Simulation summary

Crystal, Symmetry, Theory, θ_D from the mean sound velocity [K]
ordered Hf0.5Zr0.5Au, P4mm, HSE06, 271.9
Li4SSe, R-3m, PBEsol, 459.9
IrPt, R-3m, r2SCAN, 339.7
MgSr2BaO, P4/mmm, SevenNet-0 (machine-learned potential), 203.9
PtHf2Si2, Immm, PBEsol, 377.7
MgIn2Te4, P-42m, BLYP, 156.5
CuKH2, I-42d, PBEsol, 312.5
AlCoIrHf, F-43m, PBEsol, 343.7
InAgSr, Imm2, PBEsol, 197.5
Sr3Se2Te, P-3m1, PBEsol, 244.9
Ni3Ir3CrV, P-6m2, PBEsol, 443.8
CuMnP4, P2/m, HSE06, 537.0
PbMgCs2Se4, I-42m, PBEsol, 146.3
Zn2MgS2Te, P3m1, PBEsol, 282.1
Nb3Mo5, C2, PBEsol, 420.0
Ga3B4As7, R3m, PBEsol, 450.4